Simulation summary

Q: What does DFT (r2SCAN) give for Cl substituting for Se (next to 1 Hf and 2 Ta) in a sheet of HfTaSe4 (under -3% of biaxial strain in its plane, 6.25% Cl)?
A: The DOS within ~0.4 eV of EF is 0.255 states/eV per atom.

Q: What does r²SCAN+D3(BJ) give for an As-for-Se substitution (site 7 of 7) in Zr2Pt3S3Se7 (#156) (14.3% As)?
A: The unit cell dimension a is 3.704 Å, the lattice constant c is 27.07 Å, the mean distance between the dopant and its 3 nearest neighbours is 2.469 Å and the relative variation of the volume per atom is -2.019 %.